DFT results

r²SCAN run on PbGeCSi in R3m (remark: doubtful: it includes the strain energy of another functional's geometry) finished: E_form = 0.30 eV per atom
SevenNet-l3i5 (machine-learned potential) run on GeO₃Pb in R3c finished: Hill shear modulus = 59.95 GPa, VRH Young's modulus = 156.3 GPa, elastic stiffness coefficient c11 = 257.8 GPa, elastic stiffness coefficient c12 = 103.0 GPa, elastic stiffness coefficient c13 = 55.23 GPa, elastic stiffness coefficient c33 = 256.6 GPa
SevenNet-0 (machine-learned potential) run on O₉Sn₃TiZr₂ in Amm2 (remark: without LO-TO splitting) finished: top zone-centre optical mode = 719 cm-1
PBEsol run on B1 CaTe finished: computed minimum vertical band gap = 2.573 eV
PBEsol run on MgZn5O6 in R3 finished: hole conductivity effective mass (directional harmonic mean) = 0.569 mₑ
PBE+U run on C₂ErNb in R3̄m finished: net magnetization = 0.75 Bohr magnetons per atom
PET-OMat-S (machine-learned potential) run on SnSi4C5 in R3m finished: Hill shear modulus = 153.5 GPa, VRH Young's modulus = 358.1 GPa, elastic stiffness coefficient c11 = 390.0 GPa, elastic stiffness coefficient c12 = 86.01 GPa, elastic stiffness coefficient c13 = 45.72 GPa, elastic stiffness coefficient c33 = 479.3 GPa
GFN1-xTB (tight binding) run on GeSn in F4̄3m finished: hardness (Vickers, empirical estimate) = 3.378 GPa, longitudinal sound velocity v_l (polycrystalline) = 4.107 km s⁻¹, aggregate shear-wave velocity V_S = 1.996 km s⁻¹, Debye temperature Θ_D from the average sound velocity = 219.1 K
HSE06 run on Al₂O₆ScY in P3̄m1, under 2.5 GPa pressure finished: computed bandgap = 5.58 eV
PBEsol run on O2-type CoLiO₂, -1.5% equibiaxial strain in (0001) finished: lattice parameter along the a axis = 2.759 Å, lattice parameter c = 9.459 Å, ρ_calc = 5.211 g/cm3, mean nearest-neighbour distance = 1.932 Å, smallest first-neighbour distance of cobalt = 1.896 Å, distance from cobalt to the furthest atom in its first coordination sphere = 1.897 Å [experimental value: unstrained CoLiO2 (O2, P63mc): a = 2.806, c = 9.52 Å; unstrained CoLiO2 (α-NaFeO2 type, R-3m): density = 5.1 g/cm³ (theoretical (X-ray) density)]
HSEsol run on Cd₂Pb₃S₃Se₂ in R3m finished: computed bandgap = 1.11 eV
PBE run on MoReS4, sheet, +0.8% biaxial strain in its plane finished: electronic DOS in a window of about ±0.2 eV centered on the Fermi energy = 0.585 states/eV per atom, strain-induced change in total energy = 1.023 meV atom⁻¹, mean in-plane 2D stress (positive = tensile) = 0.662 N/m